Calculated properties

Formula	Space group	System	Method	Remark	Result
Si3N4 (amorphous, rearranged, with NH2 and NH)	-	one impact of a neutral 25 eV Ne atom, impacting along the normal, with in-plane distances of 1.12 Å from N (4.2 Å below the surface top) and 0.41 Å from Si (5.2 Å below the surface top), at 0 K	r²SCAN molecular dynamics	one trajectory, not a mean; a learned potential made the glass	Ne projectile depth at deepest penetration (from the topmost host atom, positive downward) 4.27 Å; distance of closest approach between the projectile and any H atom 1.61 Å; distance of closest approach between the projectile and any N atom 1.55 Å; distance of closest approach between the projectile and any Si atom 1.37 Å; peak recoil kinetic energy of any single Si atom in the slab 2.90 eV; peak recoil kinetic energy of any single N atom in the slab 5.15 eV
monoclinic (P21/c) Hf0.25Zr0.75O2 with Ca on 6.25% of the cation sites and compensating vacancies on 3.12% of the O sites	-	stress-free, one quasi-random Zr23Hf7Ca2O62 cell	r²SCAN+rVV10	not checked against measurements	one third of the trace of the optical dielectric tensor 4.68
monoclinic ZrO2(-111) hydroxylated to 4.5 bridged OH groups/nm²	-	surface O atom (bonded to 3 Zr, and to Si of the adsorbate; 0.8 Å below the adsorbate-free surface's top heavy atom) beside intact adsorbed SiHCl3, coverage = 0.75/nm2	r²SCAN ΔSCF on r²SCAN+rVV10 geometries	its lab check passed, but had no case like this; at best metastable, as a reacted form is lower; a bond of the surface opens	O 1s BE (vs. E_vac of the adsorbate-free surface, one-point calibration to experiment) 535.27 eV; O 1s relative binding energy (substrate line set to zero) 0.61 eV; O 1s initial-state shift vs. the substrate line 0.30 eV; ΔBE_final(O 1s) vs. substrate peak 0.31 eV
In_2 on clean W-terminated WC(0001)	-	without surface reaction	DFT (PBEsol)	the same calculation in r2SCAN+rVV10 missed its lab check	relative energy of the upright or heaped isomer with respect to the flat-lying isomer 1.59 eV
pre-reaction complex of the gas-phase ligand exchange MoHF5 + AlH3 → MoH2F4 + AlH2F	-	singlet spin state	r²SCAN-D4//ωB97X-D3(BJ)	not checked against measurements	enthalpy change from the free reactants at 298 K -33.6 kJ/mol
monoclinic hafnia	P21/c, #14	Zr–Lu complex (ZrHf–LuHf), charge 0, spin 1/2, about C1 symmetry, nucleus: O with 2 Hf at 2.00 to 2.09 Å and 1 Lu at 2.14 Å, 2.86 Å from the atom with the most spin	PBEsol on HSE06 geometries	-	isotropic part of the ¹⁷O hyperfine tensor -4.36 MHz; uniaxial hyperfine constant b of the oxygen-17 nucleus (A∥ = a + 2b) -7.53 MHz; ¹⁷O nuclear quadrupole coupling e²Qq/h 1.17 MHz; atomic spin population (Voronoi partitioning) 0.048 electrons
AlN(0001) covered with H	-	reaction N2H4(g) + H* → N2H3* + H2(g) (exchange with a surface group; the molecule's H atom bonds to the surface group's H atom, and the rest of the molecule stays on the surface) at a surface Al atom, H on three of every four top atoms, 1.00 nm² cell	transition-state theory on RPBE//r²SCAN+rVV10	not checked against measurements	log10 k for the surface reaction of the adsorbed reactant (k in s⁻¹, 1100 °C) 11.6; log10 k for the surface reaction of the adsorbed reactant (k in s⁻¹, 1350 °C) 11.8; log10 k for the surface reaction of the adsorbed reactant (k in s⁻¹, 1600 °C) 12.0
reaction [CH3][N]1[SiH2]2[N]([CH3])[C]12[CH3]* → cyclo[C(CH3)N(CH3)SiH2N(CH3)]* on Ni/Si-terminated NiSi(010) (axes b < a < c)	-	-	harmonic transition-state theory on rev-vdW-DF2	this method missed its lab check on barriers; further bonds break past the saddle	decadic logarithm of the backward rate coefficient in s⁻¹ at 300 °C 7.4